First-principles data

Task: estimate the DFT (r2SCAN) result for KTlCl₂ (space group P4/mmm, no. 123).
Answer: ρ 4.04 g/cc, E_hull (compound itself excluded from the hull) 2 meV atom⁻¹ and E_coh per atom 3.09 eV per atom

Q: What does r2SCANh give for YCuSe₂ (space group P3m1, no. 156)?
A: The formation energy per atom is -1.5 eV per atom.

Q: What does DFT-PBE give for Cs₅GdO₄ (space group R3, no. 146)?
A: The ρ is 4.82 g/cc, the E_hull (compound itself excluded from the hull) is 6 meV atom⁻¹ and the E_coh per atom is 3.59 eV per atom.

Q: What does DFT (r2SCAN) give for CrSiP₂N₆ (space group C2/c, no. 15)?
A: The ρ is 3.96 g/cc, the E_hull (compound itself excluded from the hull) is 90 meV atom⁻¹ and the E_coh per atom is 4.97 eV per atom.

Task: estimate the DFT-PBE result for Ag₂NiCoF₆ (space group P2₁/c, no. 14).
Answer: formation energy per atom -1.4 eV per atom

Task: estimate the r2SCAN+U result for ZnNi2O4 (space group I41/a).
Answer: largest atomic magnetic moment 1.00 μB, Js 0.34 T and E(lowest non-FM order) − E(FM) 8 meV per magnetic atom

Q: What does r2SCAN+rVV10 give for AgVF6 (space group R-3)?
A: The formation energy per atom is -2.6 eV per atom.

Task: estimate the r2SCAN+U result for MgFeMo₂O₈ (space group C2/m, no. 12).
Answer: net spin moment 0.0 Bohr magnetons per atom

Task: estimate the r2SCAN+rVV10 result for cubic perovskite caesium calcium bromide (space group Pm-3m, no. 221).
Answer: ρ 3.79 g/cc, E_hull (compound itself excluded from the hull) -14 meV atom⁻¹ and E_coh per atom 3.74 eV per atom
Experiment gives CsCaBr3 (Pm-3m) a density of 3.72 g/cm³ (Eu2+-doped).

Task: estimate the r2SCAN+U fit to orders, mean field result for bismuth cobaltate (BiCoO₃) (space group Pbcm, no. 57) (transition: Néel).
Answer: mean-field Néel temperature T_N from energy mapping 605 K

Task: estimate the DFT-PBE result for Sc₂HfO₄S (space group P6₃/mmc, no. 194).
Answer: B0 164 GPa

Q: What does DFT-PBE give for BeMnO3 (space group R-3c)?
A: The volume is 8 Å^3/atom.

Q: What does DFT (r2SCAN) give for thallium cadmium trifluoride (TlCdF₃) (space group P3m1, no. 156)?
A: The net spin moment is 0.0 Bohr magnetons per atom.

Task: estimate the hybrid DFT (HSE06) result for Lu2WO6 (space group P312).
Answer: calculated direct gap Eg^dir 4.54 eV

Q: What does r2SCAN+U give for Co₉O₁₀ (space group P2, no. 3)?
A: The volume is 12 Å^3/atom.

Q: What does DFT (r2SCAN) give for Ge₂OsS₂ (space group P2₁/c, no. 14)?
A: The ρ is 7.70 g/cc, the E_hull (compound itself excluded from the hull) is 97 meV atom⁻¹ and the E_coh per atom is 4.57 eV per atom.